Crystal  Symmetry  System  Functional  Result
CaAl₄As₄Se  R3m  -  r²SCAN+D3(BJ)  orientationally averaged effective hole mass (harmonic average) 0.380 m₀
Al₅N₂P₂Sb  R3m  uniaxial strain ε = +2.25% along [11-20]  HSE12s  mean atomic volume 17.3 Å3/atom